- Cs6Ag3AuI2 (No. 5): PBE0 (remark: doubtful: it includes the strain energy of another functional's geometry) energy of mixing ΔE_mix (reference states: Cs3Au2I and Cs3Ag2I, both in space group C2/c) 0.687 meV per atom